Simulation summary

An In atom (bonded to 6 O; 3.49 Å from the defect) at an O vacancy holding one H (charge -1; as H on metal; the missing O was bonded to 4 In; nearest metals In at 2.1 Å, In at 2.2 Å, In at 2.3 Å, In at 2.4 Å and Ga at 2.7 Å) in a-InGaO (In:Ga = 2:1) was studied in r2SCAN (remark: not checked against measurements; a learned potential made the glass; it may ionize in a larger cell; metals trap two of the electrons, and in HSE06 such forms are almost never as stable as charge +1; without the cell's charged background, about 0.2 eV higher per unit of positive charge; with the core hole its sign may differ), where its initial-state In 1s core-level shift (CLS) from the mean In binding energy in the defect-free film equals -0.21 eV and its ΔEB(In 1s, initial state) with respect to the same site in the defect-free cell equals 0.07 eV.

The band of the antisymmetric Si-O stretch of O bonded to two Si (one mode per cell) at the reacting site after the step O-SiMe3* + SiH2Cl2 → O-SiH2Cl* + SiMe3Cl (earlier: SiMe3(NMe2) binds at O-H and loses NMe2 as HNMe2) on α-cristobalite SiO2(101) surface with 4.9 single silanol groups per nm² (A_cell = 1.6 nm²) was studied in PBEsol (remark: not checked against measurements; the product may have lower forms), where its IIR per cell (E ⊥ surface) equals 300 km/mol.

CH3 adsorbed on Si-terminated tetragonal MoSi2(112) precovered with 6.5 Br per nm² (1.24 nm² cell) was studied in RPBE//rev-vdW-DF2 (remark: the same calculation in rev-vdW-DF2 missed its lab check on clean surfaces; the surface itself rearranges; the layer rearranges into a higher form than its reference, and a lower one may exist; the layer has a lower arrangement that the search missed), where its ΔE_ads (negative for stable adsorption) equals -1.78 eV and its shift in adsorption energy vs. the clean surface (positive if weaker) equals 0.70 eV.

Within HSE06, a substitutional Pt impurity at the Al site in sapphire (Al2O3) (charge +2, spin 1/2, about C1 symmetry, nucleus: Al with 6 O at 1.84 to 1.97 Å, 3.35 Å from the atom with the most spin) (remark: the isotropic part lacks core polarization) is found to have a principal ²⁷Al hyperfine coupling of smallest magnitude of -8.40 MHz, a principal ²⁷Al hyperfine coupling of second-largest magnitude of -10.2 MHz and a principal ²⁷Al hyperfine coupling of largest magnitude of -10.4 MHz.

Within ωB97X-D3(BJ), the exchange reaction IrHF5(g) + AlH3(g) → IrH2F4(g) + AlH2F(g) is found to have a first reactant's reacting Ir–F bond length of 1.91 angstrom, a Mayer bond order of the reacting Ir-F bond in the first reactant of 0.77, an atomic charge of Ir in the first reactant from Hirshfeld population analysis of 0.77 e, a r(Al-H) for the reacting bond of reactant 2 of 1.59 angstrom, a MBO(Al–H) for the reacting bond in the second reactant of 0.95 and a Hirshfeld charge on Al in the second reactant of 0.49 e.

Within LC-ωPBE-D3(BJ)/SMD//B3LYP-D4, Si–N bond cleavage in the silicon nitride cluster model Si(NHSiH3)(NH2)2-NH2 by HF with H3PO4 in aqueous solution (microsolvated by 3 additional H2O, c(preassociated etchant) = 1 mol/L, associative path) (remark: this method missed its lab check; in ωB97M-V/SMD it lies below a neighboring minimum, so is no barrier from that side) is found to have a free energy of the third activated complex (H transfer) relative to the sum of the individual reactant free energies at 25 °C of -94.3 kJ/mol.

Within r2SCAN, migration of the Fe interstitial in WSi2 (space group I4/mmm, #139) is found to have a Bader charge of Fe in the lowest-energy configuration of -2.12 e, a magnetic moment of Fe in the lowest-energy state of 0.98 Bohr magnetons, a defect relaxation volume in the ground state of 17.7 Å³, a minimum Fe-Si distance in the ground state of 2.05 angstrom and a minimum Fe-W distance in the ground state of 2.59 angstrom.

The band of the symmetric C-H stretch of CH3 bonded to N (5 modes per cell) at the reacting site after the step Ti(NMe2)4 → Ti(NMe2)3* + NMe2* on bare Ir(111) (1.0 nm² cell) was studied in r2SCAN+rVV10 (remark: the product may have lower forms), where its bond length averaged over the stretching bonds equals 1.102 angstrom and its k∥ (Cartesian, interatomic, along the bond) equals 27.3 eV/Å².

Within HSE06, the Si–vacancy complex (Si_{In}–Vac_{In}) in CuAu-type InGaAs2 (ordered alloy, ground-state structure in each charge state) (remark: the spin is unsure; not checked against measurements) is found to have a (0/-1) charge transition level above the VBM at -1.5% hydrostatic volume change of 0.150 eV, a (0/-1) charge transition level above the VBM at +1.5% hydrostatic volume change of 0.226 eV, a thermodynamic transition level ε(0/-1) relative to the valence band maximum under -2% biaxial strain in the (001) plane of 0.061 eV, a thermodynamic transition level ε(0/-1) relative to the valence band maximum under +2% biaxial strain in the (001) plane of 0.287 eV, an ε(0/-1) − E_VBM for the lowest-energy orientation under uniaxial stress along tetragonal [100] at -1% strain of 0.104 eV and an ε(0/-1) − E_VBM for the lowest-energy orientation under uniaxial stress along tetragonal [100] at +1% strain of 0.176 eV.

The W–O complex (W_{Hf}–O_{i}) in monoclinic HfO2 (charge -1, spin 1/2, about C1 symmetry, nucleus: O with 1 W at 1.99 Å and 2 Hf at 2.07 to 2.14 Å, 1.99 Å from the atom with the most spin) was studied in HSE06, where its isotropic part of the ¹⁷O hyperfine tensor equals 0.59 MHz, its ¹⁷O dipolar hyperfine coupling T (A∥ = a_iso + 2T) equals -7.13 MHz, its nuclear quadrupole coupling constant of ¹⁷O equals -3.46 MHz, its ηQ equals 0.56, its Voronoi atomic spin population ρ equals 0.047 electrons and its integrated p spin density inside the atomic PAW sphere equals 0.020 electrons.

Within harmonic transition-state theory on rev-vdW-DF2, the reaction HF* → F* + H* on Al/Cu-terminated θ-CuAl2(101) (remark: this method missed its lab check on barriers) is found to have a log10 of the forward rate coefficient in s⁻¹ at 200 °C of 12.7, a log10 of the forward rate coefficient in s⁻¹ at 300 °C of 12.5, a log10 of the forward rate coefficient in s⁻¹ at 400 °C of 12.4, a common logarithm of the rate constant of the back reaction in s⁻¹ per site, at 300 °C and unit coverages of -0.6 and a log10 of the reactive sticking coefficient at 300 °C of -0.1.

diffusion of the pair of substitutional In and a vacancy on Ni sites along the Σ5 (310)[001] symmetric tilt grain boundary in CsCl-type NiAl was studied in r2SCAN (remark: not checked against measurements), where its segregation energy relative to the same defect in bulk NiAl (negative = favourable) equals -2.67 eV.